At the DFT-PBE level, Ba1 Co1 Pt1 Sn2 (space group P4/nmm) shows an a of 4.690 Å and a unit-cell parameter c of 10.74 Å.